Simulation summary

[PET-OMat-S (machine-learned potential)] Al₂TaTi in P4/mmm, neutral tantalum vacancy (VTa), 32-atom cell, from the pure elements: E_f = 1.28 eV
[PET-OMat-S (machine-learned potential)] Zn₄AgBa₅ in P4/mmm: V/N = 35.1 Å3/atom
[DFT-r2SCAN] SrMgPdAg in R3m, Ni substituting for Pd, 1 in 8: electronic density of states near the Fermi level (within about 0.4 eV) = 0.381 states/eV per atom
[HSE03] SnFe₂ScO₆ in R3, substitutional indium on the tin site (InSn), 1 in 4: maximum site-projected spin moment = 4.116 Bohr magnetons
[DFT-HSE06] Ga₂IrCr in Fm3̄m, (110) face, 10.7 Å film: electronic density of states near the Fermi level (within about 0.2 eV) = 0.253 states/eV per atom, spin polarisation near the Fermi level = -1.16 %, maximum site-projected spin moment = 3.750 Bohr magnetons
[vdW-DF-cx] YGeBi in Cmcm, (001) surface, 6.2 Å film (remark: doubtful): workfunction = 3.92 eV
[DFT-PBEsol] InTeS₂ in R3̄m, (101̄0) face, 4.4 Å film (remark: doubtful): electronic density of states near the Fermi level (within about 0.2 eV) = 0.411 states/eV per atom
[DFT-HSE06] Au₃Mn in I4/mmm, (100) face, 6.0 Å film: electronic density of states near the Fermi level (within about 0.2 eV) = 0.332 states/eV per atom, maximum site-projected spin moment = 4.635 Bohr magnetons
[DFT-HSE06] AlGa₂NAs₂ in Cm, (010) face, 7.5 Å film (remark: doubtful: it includes the strain energy of another functional's geometry): surface energy γ = 0.58 J/m²
[DFT-r2SCAN] HgSe in Pmmn, (100) face, 4.3 Å film: E_vac − E_CBM = 4.13 eV
[DFT (LDA)] Ni₄CaSi₆ in I4̄2m, (001) face, 4.2 Å film (remark: doubtful: it includes the strain energy of another functional's geometry): surface energy γ = 1.76 J/m²
[PET-OMat-S (machine-learned potential)] RhIr₂Fe in I4/mmm: Hill shear modulus = 171.4 GPa, Young's modulus (Voigt–Reuss–Hill average) = 381.4 GPa, C11 = 308.1 GPa, C12 = 95.18 GPa, C13 = 81.70 GPa, C33 = 345.8 GPa
[DFT-HSE06] PtMnSe₄ in C2/m, substitutional chromium on the manganese site (CrMn), 1 in 6 (remark: not the ground state; doubtful: the moment doesn't fit the electron count, so bands are partly filled on this k-mesh): calculated energy separation between the highest filled and lowest empty states = 0.000 eV, total magnetization of the cell = 17.75 Bohr magnetons, maximum site-projected spin moment = 3.788 Bohr magnetons
[HISS] Mn₂PbCl₆ in P3̄1m, (112̄0) face, 9.7 Å film: magnetization M = 1.11 μ_B/atom
[DFT-PBEsol] InGaSSe in Pmn21, (100) surface, 7.7 Å film: calculated minimum direct band gap = 1.210 eV
[BLYP] SnRh₂Ba in P6₃/mmc, (101̄0) face, 3.9 Å film: workfunction = 1.82 eV
[WC] HgScCsF₆ in P312, substitutional oxygen on the fluorine site (OF), 16.7% O: calculated energy separation between the highest filled and lowest empty states = 0.551 eV
[r2SCAN+SOC] ordered BeSn₀.₅Si₀.₅As₂ in I4̄ (remark: doubtful: it includes the strain energy of another functional's geometry): formation energy per atom = -0.27 eV per atom
[DFT-PBEsol] ordered Ca₂NBr₀.₅I₀.₅ in R3̄m, substitutional oxygen on the bromine site (OBr), 1 in 4 (remark: doubtful: the moment doesn't fit the electron count, so bands are partly filled on this k-mesh): calculated max. energy gap near EF = 2.108 eV, calculated energy separation between the highest filled and lowest empty states = 0.000 eV
[mBJ] wurtzite ZnSe in P63mc: calculated max. energy gap near EF = 2.831 eV, calculated energy separation between the highest filled and lowest empty states = 2.831 eV [lab value: band gap = 2.8 eV (wurtzite, 0 K, direct)]
[DFT-HSE06] NiPtGe₂ in P2₁/m, (010) face, 7.2 Å film: workfunction = 4.70 eV
[DFT-r2SCAN] Ru2NiCuAl4 in I4mm: cell parameter a = 4.020 Å, lattice parameter c = 12.69 Å, density ρ = 6.999 g/cm3, average nearest-neighbour interatomic distance = 2.506 Å, min. internuclear distance = 2.472 Å
[DFT-r2SCAN] Rh₃Co₃Mn₂Ti₈ in I4/mmm (remark: doubtful: it includes the strain energy of another functional's geometry): energy relative to the composition-weighted average of Ti₄MnRh₃ and Ti₄MnCo₃ in their P4/mmm forms = -37.11 meV atom⁻¹
[DFT-HSE06] Al₅Pd₆ in Immm: electronic density of states near the Fermi level (within about 0.4 eV) = 0.284 states/eV per atom
[DFT-r2SCAN] Ga₂Zn₄Y in Cmmm, (110) face, 11.6 Å film: average nearest-neighbour interatomic distance = 2.577 Å, film thickness (nucleus to nucleus) = 10.98 Å, min. internuclear distance = 2.440 Å
[PBEsol+D3(BJ)] Bi₂Cu₂O₂SSe in P4mm: directional harmonic mean hole mass ⟨1/mh*⟩⁻¹ = 0.563 m0
[HSE03] InCe₂ in P6₃/mmc: magnetization M = 0.99 μ_B/atom
[DFT-PBEsol] GaPtMo₆ in Pm3̄, neutral antisite gallium on the molybdenum sublattice (GaMo), 32-atom cell, from the pure elements: E_f = 0.75 eV
[DFT-PBEsol] CoMg₄ in C2/c, (001) face, 3.9 Å film: average nearest-neighbour interatomic distance = 2.485 Å, film thickness (nucleus to nucleus) = 2.961 Å, min. internuclear distance = 2.170 Å
[Stillinger-Weber (force field)] ordered Cd₀.₆Zn₀.₄Te₀.₈Se₀.₂ in Cm: bulk modulus B0 = 51 GPa
[DFT-r2SCAN] Ba2TlPCl2 in P-6m2, neutral Tl-on-Ba antisite, 24-atom cell: mean radial displacement of the defect's first coordination shell (positive outward) = 0.202 Å, displacement d_max of the most displaced host atom = 1.649 Å
[DFT-HSE06] CuNiSc in I4mm, (110) face, 4.5 Å film (remark: doubtful): electronic density of states near the Fermi level (within about 0.2 eV) = 0.294 states/eV per atom